Task: estimate the RPBE//rev-vdW-DF2 result for the reaction MoO2(acac)2* + O* → MoO2(acac)* + CH3C(O)2CHC(CH3)O* on Mo(111) (acac: acetylacetonate) (remark: this method puts whole depositions too far uphill).
Answer: reaction energy (each species adsorbed separately) -0.37 eV

Task: estimate the r²SCAN+rVV10//rev-vdW-DF2 result for Mo((CH3)3CN)2(N(CH3)2)2 adsorbed on Si-terminated tetragonal MoSi2(112) precovered with 4.8 CH3 per nm² (surface cell area 1.65 nm²) (remark: the same calculation in rev-vdW-DF2 missed its lab check on clean surfaces).
Answer: adsorption energy (negative if bound) -0.66 eV

Task: estimate the PBEsol ΔSCF on r²SCAN+rVV10 geometries result for a surface O atom (bonded to 2 Ti, and to Hf of the adsorbate; 0.1 Å above the adsorbate-free surface's top heavy atom; one of 2 alike) beside intact adsorbed HfI4 on bare anatase TiO2(101) (coverage 0.86 per nm²) (remark: its lab check passed, but had no case like this).
Answer: core-level O 1s binding energy (from the vacuum level of the adsorbate-free surface, calibrated to one measured line) 535.80 eV and core-level O 1s binding-energy shift (relative to the substrate's own line) 0.13 eV

Task: estimate the PBEsol on HSE06 geometries result for the titanium–oxygen complex (Ti(Al)–O(N)) in wurtzite aluminum nitride (charge -1, spin 3/2, about C1 symmetry, nucleus: Al with 4 N at 1.87 to 1.90 Å, 5.3 Å from the atom with the most spin).
Answer: quadrupole coupling eQVzz/h of ²⁷Al 2.40 MHz and net spin on the atom (in its Voronoi cell) 0.011 electrons

Task: estimate the G0W0@ωB97X-D3(BJ)//ωB97X-D3(BJ) result for gaseous RuO2F2 (name: difluorodioxoruthenium) (remark: not checked against measurements).
Answer: binding energy of occupied level 7 (counted from the highest, with levels of like energy grouped) 15.5 eV, binding energy of occupied level 8 (counted from the highest, with levels of like energy grouped) 17.1 eV, binding energy of occupied level 9 (counted from the highest, with levels of like energy grouped) 17.3 eV, binding energy of occupied level 10 (counted from the highest, with levels of like energy grouped) 17.5 eV, binding energy of occupied level 11 (counted from the highest, with levels of like energy grouped) 18.0 eV and binding energy of occupied level 12 (counted from the highest, with levels of like energy grouped) 30.6 eV

Task: estimate the HSE06 ΔSCF result for an O atom (bonded to 2 Si at 1.62 to 1.64 Å with an angle of 154°; 1.9 Å from the defect's centre; 1.0 Å into the amorphous SiO2 from the interface) at a Si vacancy (charge 0; 0.9 Å into the Si from the interface) in a stack of SiO2 on (111) silicon (remark: atoms' shifts narrowly missed their lab check; one small model of the interface).
Answer: core-level O 1s binding-energy shift (relative to the mean line inside the amorphous SiO2 without the defect) -0.82 eV

Q: What does r²SCAN-D4//ωB97X-D3(BJ) give for the bimolecular gas-phase abstraction step GeH3 + ScBr3 → GeH3Br + ScBr2 (remark: the same calculation in ωB97M-V missed its lab check on transition metals' reaction enthalpies)?
A: The reaction enthalpy at 298 K is 106.6 kJ/mol.

Task: estimate the binary-encounter-Bethe (BEB) theory on G0W0 levels//ωB97X-D3(BJ) result for gaseous Rh(PF3)2 (name: bis(trifluorophosphine)rhodium) (remark: not checked against measurements).
Answer: peak total electron-impact ionization cross section 18.8 Å² and electron energy at the peak of the ionization cross section 97 eV

Task: estimate the HISS result for a Si vacancy with added 3 H near the interface of HfO2/SiO2 on Si0.75Ge0.25(001) strained to Si (d = 3.1 Å into Si0.75Ge0.25, measured from interface 1 (SiO2 on the upper (001) face of Si0.75Ge0.25)) (remark: one site in one model; the defect moves or rebonds away from this site; not checked against measurements).
Answer: binding energy (positive if bound) relative to 3 free H atoms (Fermi level at the CBM of Si0.75Ge0.25) 9.02 eV

Task: estimate the r²SCAN on r²SCAN+rVV10 geometries result for the reaction Ta-N + HCl → Ta-Cl + H-N of one molecule with one Ta-N bond in amorphous Ta3N5 (at one 2 Å bond picked for a low transition state, with the attacked Ta bonded to 5 N, and the leaving N to 3 Ta at angles of 113° and 137° to the bond) (remark: the same calculation in r2SCAN+rVV10 missed its lab check on reaction energies; a learned potential made the glass; other bonds change too; the search is unsure in glasses with a metal; the molecule splits at another bond first; the attacked bond doesn't fully break).
Answer: reaction energy (from the free gas and the empty glass, negative if favourable) 0.21 eV

Task: estimate the r²SCAN+rVV10 result for a C atom (in C3H9O4Si; bonded to 3 H and O; one of 2 alike) of the adsorbed product of the step O-SiMe2(OMe)* + O3 → O-SiMe(OMe)(OOOMe)* (earlier: SiMe2(OMe)2 binds at O-H and loses OMe as MeOH) on low-cristobalite SiO2 (101) facet terminated by single silanols at 4.9/nm² (θ = 0.61 nm⁻²) (remark: the product may have lower forms).
Answer: bond length C-H 1.09 Å, bond length C-O 1.43 Å and height above the adsorbate-free surface's top heavy atom 1.3 Å

Task: estimate the rev-vdW-DF2 result for the reaction SiH2I2* → SiH2I* + I* on Si-terminated IrSi(011) (axes b < a < c) precovered with 19.1 Ir per nm² (1.57 nm² cell) (remark: this method missed its lab check on clean surfaces' barriers; the surface itself rearranges; the saddle is mainly another motion than the bond's breaking; the clean surface's value is doubtful).
Answer: energy of the transition state less that on the clean surface, both relative to the gas -0.78 eV